Calculations on gaseous SeO2(OH)2⁻ (doublet, anion of: dihydroxodioxoselenium) with ωB97X-D3(BJ) yield a shortest Se-O distance (center to ligand) of 1.626 Å, a longest Se-O distance (center to ligand) of 1.946 Å, a smallest O-Se-O angle of 97 degrees and a largest O-Se-O angle of 147 degrees.

With ωB97X-D3(BJ), we obtain for gaseous Se(OH)(OEt)⁻ (doublet, anion of: ethoxo(hydroxo)selenium) a shortest Se-O distance (center to ligand) of 1.987 Å, a longest Se-O distance (center to ligand) of 2.016 Å and a O-Se-O angle of 162 degrees.

With ωB97X-D3(BJ), we obtain for gaseous SeO2Br2⁺ (doublet, cation of: dibromodioxoselenium) (remark: the ion is at best metastable) a shortest Se-O distance (center to ligand) of 1.569 Å, a longest Se-O distance (center to ligand) of 1.715 Å, a shortest Se-Br distance (center to ligand) of 2.229 Å, a longest Se-Br distance (center to ligand) of 2.243 Å, a Br-Se-Br angle of 109 degrees and a smallest Br-Se-O angle of 89 degrees.

Calculations on gaseous SeO2F2⁺ (doublet, cation of: difluorodioxoselenium) with ωB97X-D3(BJ) yield a shortest Se-O distance (center to ligand) of 1.554 Å, a longest Se-O distance (center to ligand) of 1.709 Å, a Se-F distance (center to ligand) of 1.645 Å, a F-Se-F angle of 98 degrees, a smallest F-Se-O angle of 103 degrees and a largest F-Se-O angle of 118 degrees.

With ωB97X-D3(BJ), we obtain for gaseous SeO2(OH)⁻ (singlet, anion of: hydroxodioxoselenium) a shortest Se-O distance (center to ligand) of 1.633 Å, a longest Se-O distance (center to ligand) of 1.852 Å, a smallest O-Se-O angle of 97 degrees and a largest O-Se-O angle of 110 degrees.

With ωB97X-D3(BJ), we obtain for gaseous SeO(OH) (name: hydroxooxoselenium) a shortest Se-O distance (center to ligand) of 1.621 Å, a longest Se-O distance (center to ligand) of 1.778 Å and a O-Se-O angle of 105 degrees.